Simulation summary

[HSE06+D3(BJ)] MoHfS3Te (P3m1): theoretical band gap = 0.0 eV
[evGW0@r²SCAN] ordered Ba0.5Ca0.5AgAs0.25P0.75 (Cm): theoretical band gap = 0.3 eV
[hybrid DFT (HSE06)] ordered Mg0.5Cd0.5SnPAs (P1), +3% [100] uniaxial strain, lateral dimensions fixed (remark: without LO-TO splitting): top optical phonon = 337 cm-1
[DFT-PBEsol] Ga2Ir2Gd (I4/mmm): theoretical band gap = 0.0 eV
[DFT-PBEsol] AlGaInAs3 (Cm): lowest optical phonon at the zone centre (negative if imaginary) = 60.48 cm⁻¹, mean lattice thermal conductivity at 300 K = 17.78 W/(m K), mean lattice thermal conductivity at 300 K with a single isotope of each element = 17.86 W/(m K)
[SevenNet-0 (machine-learned potential)] WCo2 (Immm): lowest optical phonon at the zone centre (negative if imaginary) = 121.1 cm⁻¹
[hybrid DFT (HSE06)] yavapaiite-type BaGeP2O8: theoretical smallest direct gap = 6.648 eV
[DFT-PBEsol] Pt4VMnTa2 (Cmmm): lowest optical phonon at the zone centre (negative if imaginary) = 92.18 cm⁻¹
[TM] Hf4Sc (I4/m): density of states within about 0.4 eV of the Fermi level = 1.391 states/eV per atom
[DFT-PBEsol] Tl2SrPbBr6 (R3): mean electron mass = 1.02 m_e
[r²SCAN+SOC] AlPtMo3Nb3 (R3): volume = 16 Å³/atom
[WC] ScHgZnAl (F-43m), on the lattice of ScAgZnAl: density of states within about 0.2 eV of the Fermi level = 0.277 states/eV per atom, mean Fermi velocity = 4.581 10⁵ m/s
[PET-MAD-S 1.6 (machine-learned potential)] VB3 (R-3m): shear modulus (Hill average) = 198.5 GPa, Young's modulus (Hill average) = 458.4 GPa, elastic constant C11 = 586.4 GPa, elastic constant C12 = 116.1 GPa, elastic constant C13 = 92.74 GPa, elastic constant C33 = 309.6 GPa
[hybrid DFT (HSE06)] NiPt2Fe (Cmmm): net moment = 1.4 μB/atom
[TM] AlTi5 (Cmmm): density of states within about 0.4 eV of the Fermi level = 1.246 states/eV per atom
[SevenNet-0 (machine-learned potential)] Cu2SrSe2 (P-3m1): energy of formation = -0.9 eV/atom
[BEEF-vdW] MgYZnGa (F-43m), on the lattice of MgYAuGa: density of states within about 0.2 eV of the Fermi level = 0.240 states/eV per atom, mean Fermi velocity = 5.031 10⁵ m/s
[DFT (r2SCAN)] Fe6SbSi (P4/mmm) (remark: doubtful: it relaxed to a cell whose proportions differ from the given one's by over 8%): volume = 13 Å³/atom
[DFT (LDA)] InTlNa2I4 (P2/m): hole mass (harmonic mean over directions) = 0.636 m_e
[hybrid DFT (HSE06)] Au2AgSn2 (P3m1), on the lattice of Pd2AgSn2: theoretical band gap = 0.0 eV
[DFT (r2SCAN)] ordered Na0.5Li0.5InTe2 (I-4), under +1.5% shear between [001] and [100] (remark: without LO-TO splitting): top optical phonon = 264 cm-1
[DFT (r2SCAN)] AuPtTi6 (Pm-3): energy of formation = -0.5 eV/atom
[MACE-MPA-0 (machine-learned potential)] Pd4CdSc (F-43m), in the unit cell of ScCdNi4: lowest optical phonon at the zone centre (negative if imaginary) = -105.0 cm⁻¹
[DFT (r2SCAN)] ZnHgCdS3 (Cm): mean electron mass = 0.12 m_e
[DFT (r2SCAN)] Pt2Mo (Immm), uniaxial [100] strain of -1.5% (remark: without LO-TO splitting): top optical phonon = 181 cm-1
[DFT-PBEsol] HfLiNaF6 (P312): bulk modulus = 50 GPa
[r²SCAN+rVV10] wolframite-type MoMgO4 (P2/c), (001) plane strained biaxially by -3.6%: energy relative to the unstrained cell = 25.00 meV/atom, mean in-plane stress, positive in tension = -10.92 GPa
[MACE-MPA-0 (machine-learned potential)] ordered AgIn0.5Al0.5TeSe (P1): bulk modulus = 40 GPa
[HSE06+D3(BJ)] GaAuSe2 (P1) (remark: doubtful: it includes the strain energy of another functional's geometry): energy of formation = -0.2 eV/atom
[HSE03] MoRbF6 (R-3) (remark: without LO-TO splitting): top optical phonon = 686 cm-1
[PET-MAD-S 1.6 (machine-learned potential)] MgAuP (P4/nmm): volume = 18 Å³/atom
[DFT (LDA)] Pd3MgO6 (Cmmm): theoretical smallest direct gap = 0.319 eV